HfSiO4 [Cmmm], (010) surface, 6.5 Å film | DFT (LDA) (remark: doubtful: it includes the strain energy of another functional's geometry) | surface energy per unit area 1.3 J/m^2
vacancy-ordered double perovskite cesium hexabromoplatinate(IV), (110) facet, 7.5 Å film | r2SCAN+D3(BJ)-ATM | surface energy per unit area 0.2 J/m^2
CoTi(110) surface [#221], 16.6 Å film | MEAM (force field) | surface energy per unit area 2.8 J/m^2
Zr3WRu2Si3 [Amm2], (010) surface, 11.9 Å film | PET-OMat-S (machine-learned potential) | surface energy per unit area 2.3 J/m^2